orthorhombic WMoRhRu (Pmmm, No. 47) / hybrid DFT (HSE06) / DOS within ~0.2 eV of E_F 0.605 states/eV per atom / Fermi-surface average of v_F 6.842 10⁵ m/s / Hill shear modulus 168.9 GPa / polycrystalline Young's modulus (Hill) 432.1 GPa / Poisson's ratio (Hill) 0.279 / aggregate compressional wave velocity V_P 6.280 km s⁻¹